DFT results

Formula & System & Method & Mixing energy relative to isostructural CdMnCl4 and CdMnBr4 sheets [meV atom⁻¹] \\
\hline
CdMnBrCl3 & atomically thin sheet & PET-OMat-S (machine-learned potential) & 0.534 \\